Calculated properties

With r2SCAN+rVV10, we obtain for lead at the aluminum position in La2ScAlO6 [P21/c] (substituted fraction x = 1/4) a net spin moment of the cell of 1 μB and a largest spin moment on one atom of 0.217 μB.

With PBEsol, we obtain for a neutral vacancy on the cobalt sublattice (next to 6 Co and 8 Ga) in RhCo4Ga5 [P4/mmm] (40-atom simulation cell) (remark: doubtful) a net spin moment of the cell of 2.571 μB.